DFT results

formula & space group & system & method & remark & result \\
\hline
MnIr8 & No. 139 & neutral N interstitial defect (N(i)), 27-atom cell, Mn-rich & PBEsol & - & defect formation enthalpy ΔHf 2.34 eV \\
CsAgBr2 & - & thin (100)-oriented layer, about 10 Å thick, with Au for the outermost Ag & LDA & - & calculated electronic band gap 2.15 eV \\
RuPtNi2Si8 & No. 2 & neutral vacant Ni site (Vac(Ni)), 36-atom cell, from the pure elements & MS1 & doubtful: it includes the strain energy of another functional's geometry & defect formation enthalpy ΔHf 2.46 eV \\
Ga4BAs3Sb2 & R3m & neutral B-on-Ga antisite (site 1 of 4), 40-atom cell, from the pure elements & r2SCAN & - & defect formation enthalpy ΔHf 1.96 eV \\
Cs2GeI4 & No. 139 & (100) face, 5.8 Å film & LDA & doubtful: it includes the strain energy of another functional's geometry & surface energy 0.17 J/m^2 \\
TaRu3Si2 & No. 123 & (110) face, 8.2 Å film & optB88-vdW & doubtful: it includes the strain energy of another functional's geometry & surface energy 2.15 J/m^2 \\
In8AlGaP4Sb6 & No. 5 & - & MACE-MPA-0 (machine-learned potential) & - & bulk modulus B0 51 GPa \\
HgZnSe2 & Pna21 & - & r2SCAN & - & average volume per atom 25.9 A^3/atom \\
ZnWN2 & P63/mmc & - & mBEEF & - & conduction-band effective mass 0.45 mₑ \\
Pt5Ni4 & - & thin (001)-oriented layer, about 8 Å thick ({210} on the underlying cubic axes), with Au for the outermost Ni & HSE06 & - & DOS near EF (about ±0.2 eV) 0.463 states/eV per atom; spin polarisation in the vicinity of the Fermi level -27.15 %; maximum spin magnetic moment on a single atom 1.384 μ_B \\
KSmS2 & R-3m & - & r2SCAN & - & DOS near EF (about ±0.2 eV) 1.291 states/eV per atom; average electron speed at the Fermi level 0.385 10⁵ m/s; spin polarisation in the vicinity of the Fermi level 100 %; maximum spin magnetic moment on a single atom 5.003 μ_B \\
Ti7Co6 & No. 166 & - & MACE-MPA-0 (machine-learned potential) & - & isotropic shear modulus μ (Hill approximation) 54.32 GPa; Hill Young's modulus EH 145.3 GPa; elastic constant C11 249.5 GPa; elastic constant C12 99.85 GPa; elastic constant C13 107.1 GPa; elastic constant C33 219.0 GPa \\